PBEsol run on Cs2I3Br in C2/m finished: mean distance from the Cs site to its 6 nearest neighbours = 3.808 Å